First-principles data

Calculations on a neutral P atom on C's site in H-covered (110) surface of diamond (1.07 nm² surface cell) with r2SCAN+rVV10 (remark: a carrier lies partly on the slab's underside) yield an average P-host bond distance d_avg (surface atomic layer) of 1.82 Å and a mean P–host bond length at a top-layer site stripped of its H of 1.80 Å.

Calculations on a neutral P atom on As's site in bare c(4×4)β-reconstructed AlAs(001) surface (1.28 nm² surface cell) with r2SCAN+rVV10 yield an average P-host bond distance d_avg (surface atomic layer) of 2.41 Å, a mean length of the P atom's bonds to the host (in the second atomic layer (a fourfold site next to two anions)) of 2.41 Å, a mean length of the P atom's bonds to the host (in the second atomic layer (a threefold site next to one anion)) of 2.35 Å, a fourth-layer mean P–host bond length of 2.35 Å, an average bond length between a P atom in the sixth atomic layer and its host neighbors of 2.39 Å and a mean length of the P atom's bonds to the host (in the eighth atomic layer) of 2.39 Å.